{"compound": "Sc4AgAl3", "space_group": "Pmmm", "system": "neutral Al-on-Sc antisite (next to 4 Ag and 4 Al), 32-atom cell", "method": "PBEsol", "density of states within about 0.4 eV of the Fermi energy [states/eV per atom]": 0.674}
{"compound": "full-Heusler AlMn₂Ti", "system": "In_Al center, 1 in every 8 substituted", "method": "r2SCAN", "remark": "doubtful", "density of states within about 0.4 eV of the Fermi energy [states/eV per atom]": 0.778, "spin polarisation of the electronic states near the Fermi level [%]": -28.91, "total spin magnetic moment of the cell [μB]": 37.02, "largest on-site spin moment [μB]": 3.263}
{"compound": "B8 aluminum arsenide", "system": "Cl_As center, 1 in every 18 substituted", "method": "r2SCAN", "density of states within about 0.4 eV of the Fermi energy [states/eV per atom]": 0.125}
{"compound": "cubic titanium trialuminide", "system": "Zn_Al center, 1 in every 24 substituted", "method": "r2SCAN", "density of states within about 0.4 eV of the Fermi energy [states/eV per atom]": 0.498}
{"compound": "intermetallic AgCu₄Bi", "space_group": "F4̄3m", "system": "Pt_Ag center, 1 in every 4 substituted", "method": "rev-vdW-DF2", "remark": "doubtful", "density of states within about 0.4 eV of the Fermi energy [states/eV per atom]": 0.304}
{"compound": "In5AlN4P2", "space_group": "P3m1", "method": "PBEsol", "density of states within about 0.4 eV of the Fermi energy [states/eV per atom]": 0.104, "GH [GPa]": 34.67, "Hill Young's modulus EH [GPa]": 93.58, "C11 [GPa]": 146.2, "C12 [GPa]": 79.49, "C13 [GPa]": 72.13}
{"compound": "intermetallic Ca₂PdAu", "space_group": "P4/mmm", "system": "neutral Hᵢ center, cell size N_atoms = 32", "method": "PBEsol", "density of states within about 0.4 eV of the Fermi energy [states/eV per atom]": 0.461}
{"compound": "L12 TiPt3", "space_group": "Pm-3m", "system": "Ba substituting for Ti, 1 in 8", "method": "HSE06", "remark": "doubtful", "density of states within about 0.4 eV of the Fermi energy [states/eV per atom]": 0.268}
{"compound": "Hf4Zn2In5", "space_group": "P2/m", "method": "PBEsol", "density of states within about 0.4 eV of the Fermi energy [states/eV per atom]": 0.431, "GH [GPa]": 59.71, "Hill Young's modulus EH [GPa]": 150.3, "ω_max(Γ) of the simulation cell [cm^-1]": 211.1, "Hill-averaged Poisson ratio": 0.258, "polycrystalline longitudinal sound velocity [km/s]": 4.127}
{"compound": "intermetallic Ca₅Bi₃", "space_group": "P6₃/mcm", "system": "neutral v_Ca center (3-fold site), cell size N_atoms = 32", "method": "r2SCAN+SOC", "density of states within about 0.4 eV of the Fermi energy [states/eV per atom]": 0.202}
{"compound": "intermetallic PdCuAl₂", "space_group": "P4/mmm", "system": "Co_Cu center, 1 in every 8 substituted", "method": "r2SCAN+rVV10", "density of states within about 0.4 eV of the Fermi energy [states/eV per atom]": 0.249}
{"compound": "Ti₂Si₂MoC₅", "space_group": "P3m1", "system": "Hf_Ti center (site 1 of 2), 1 in every 8 substituted", "method": "r2SCAN", "density of states within about 0.4 eV of the Fermi energy [states/eV per atom]": 0.296}
{"compound": "lead niobium oxide PbNbO₃", "space_group": "Pm3̄m", "system": "neutral v_O center, cell size N_atoms = 40", "method": "HSE06", "density of states within about 0.4 eV of the Fermi energy [states/eV per atom]": 0.190}
{"compound": "intermetallic WMo", "space_group": "R3", "system": "neutral Oᵢ center, cell size N_atoms = 32", "method": "PBEsol", "density of states within about 0.4 eV of the Fermi energy [states/eV per atom]": 0.596}
{"compound": "copper cobalt telluride CuCo₂Te₄", "space_group": "I4₁/amd", "system": "neutral Cuᵢ center, cell size N_atoms = 28", "method": "r2SCAN+rVV10", "density of states within about 0.4 eV of the Fermi energy [states/eV per atom]": 0.327}
{"compound": "Nb₄Ta₃CN₆", "space_group": "I4mm", "system": "O_N center (site 3 of 6), doped with 16.7% oxygen", "method": "rev-vdW-DF2", "density of states within about 0.4 eV of the Fermi energy [states/eV per atom]": 0.415}